First-principles data

r2SCAN+rVV10 gives the band of the twist of NH2 bonded to two Hf (mixed with the wag of NH2 bonded to two Hf; 2 modes per cell) at the reacting site before the step N-H* + MoO2Cl2 → N-MoO2Cl* + HCl on aminated monoclinic-phase HfO2(001) surface with 3.8 nm⁻² bridging NH2 plus 3.8 nm⁻² bridging OH (simulation cell of 1.1 nm²) (remark: not checked against measurements) an out-of-plane IR intensity per cell of 3.7 km/mol.
rev-vdW-DF2 gives the band of the scissor of SiH2 bonded to N and O (mixed with the C-C stretch of CH3 bonded to C; one mode per cell) at the reacting site before the step O-H* + O-SiH2(NEt2)* → (O)2SiH2* + HNEt2 (earlier: SiH2(NEt2)2 binds at O-H and loses NEt2 as HNEt2) on amorphous InGaZnO4 surface with 6.9 OH groups per nm² (simulation cell of 1.2 nm²) (remark: not checked against measurements; one small patch, and a learned potential made the glass) an out-of-plane IR intensity per cell of 11 km/mol.